DFT-PBE run on L1₁-ordered CuPt finished: volume = 14.0 Å^3/atom
AM05 run on tetragonal CaIn2Te4 in No. 82 finished: bulk modulus = 21 GPa
WC run on NaCl-type tin antimonide, -1% axial strain in the [001] direction finished: calculated energy band gap = 0.00 eV; vs experimental value: unstrained SnSb (phase not stated): band gap = 0 eV (a metal, no gap)
DFT-PBEsol run on hexagonal PtGeSi in No. 189, under 3 GPa pressure finished: lattice constant a = 7.585 Å, unit-cell parameter c = 2.760 Å, ρ = 10.72 g/cc, average distance from each atom to its closest neighbor = 2.609 Å, Ge-site bond length averaged over the 4 nearest neighbours = 2.627 Å
DFT-PBEsol run on Sr2LaNbO6 in Pmm2, +3% biaxial strain in the (001) plane, other dimensions held finished: E_strained − E_unstrained = 13.80 meV atom⁻¹, average in-plane stress (tensile positive) = 4.021 GPa
HSE06@PBE run on PbZnTe2 in P-6m2, at 1 GPa finished: calculated min. direct gap = 0.886 eV
DFT-PBEsol run on CoAl in R-3m, -0.75% uniaxial strain along [11-20] finished: DOS within ~0.2 eV of E_F = 0.898 states/eV per atom, Fermi velocity averaged over the Fermi surface = 3.455 10⁵ m/s, spin polarisation of the electronic states near the Fermi level = -26.54 %, maximum local spin moment = 0.636 Bohr magnetons, E_strained − E_unstrained = 0.365 meV atom⁻¹, uniaxial stress σ (positive in tension) = -1.234 GPa
DFT-PBEsol run on trigonal Ga5AlN6 in No. 156, biaxially strained by -3.6% in the (10-10) plane, cell otherwise fixed finished: calculated min. direct gap = 2.332 eV
DFT-PBEsol run on orthorhombic Ti3VSi8 in No. 21, biaxially strained by -2% in the (001) plane finished: maximum distance from Ti to its first-shell neighbors = 2.721 Å, lattice strain Δd/d_0 of the (001) planes = 0.722 %
optB88-vdW run on cubic Mn6AlGaC2 in No. 225, AFM, alternating (111) planes finished: total magnetic moment per atom = 0.00 μ_B/atom
GW (G0W0@PBEsol) run on wurtzite zinc(II) sulfide in No. 186 finished: calculated energy band gap = 3.40 eV; vs experimental value: band gap = 3.91 eV (2H, 2 K, gap at Gamma)
SevenNet-0 (machine-learned potential) run on TiSi2O6 in C222 finished: volume = 16.0 Å^3/atom
DFT-PBEsol run on monoclinic Mg3Zn3Al4N8 in No. 5, uniaxial strain ∥ [010]: +3%, transverse dimensions constant (remark: doubtful) finished: m_h* (harmonic average over directions) = 1.194 m_e
DFT (LDA) run on orthorhombic AlBN2 in No. 25 finished: calculated min. direct gap = 2.891 eV
optB88-vdW run on hafnium nitride iodide, nanosheet, in-plane ε_xx = ε_yy = -2% finished: ionization potential (IP) = 5.00 eV
DFT-PBE run on h-magnesia in No. 194 finished: E_form = -2.65 eV atom⁻¹; vs experimental value: MgO (periclase, Fm-3m): formation enthalpy = -601.24 kJ/mol (298.15 K)